Simulation summary

compound	symmetry	method	result
Li₆AmO₆	R3̄m	r2SCAN	volume 11 Å³/atom
CaAgIn₄	Cmcm	r2SCAN	colour CIELAB (L*) 88; colour CIELAB (a*) 0.00; colour CIELAB (b*) 2; colour CIELAB (C*) 2